compound; symmetry; case; theory; mean density of states in a window of roughly ±0.4 eV centred on E_F [states/eV per atom]
MoTiSe₄; Pmma; pressurized to 2 GPa; DFT-LDA; 0.614